First-principles data

We ran GGA-PBEsol on the (110) facet of Ag-Zn compound AgZn4 (Immm) (9.2-Å-thick slab) and found that its work function is 4.5 eV.